First-principles data

takedaite (Ca3(BO3)2) by r²SCAN => effective hole mass parallel to the ab plane 1.2 m0, mh* along c 18 m0
CsRb2InBi2 (space group Ibam, orthorhombic) by r²SCAN+rVV10 => average QTAIM charge of Cs 0.65 e, average QTAIM charge of Rb 0.73 e, average QTAIM charge of In 0.27 e, average QTAIM charge of Bi -1.19 e